In experiments on CrTe (P63/mmc), the saturation moment per atom is 1.23 μB (NiAs type). NiAs-type CrTe in P63/mmc was studied in DFT-PBE, where its magnetization M equals 1.7 μB/atom.
Within DFT-r2SCAN, Sr2MnFeO6 in P4/mmm is found to have a magnetization M of 0.7 μB/atom.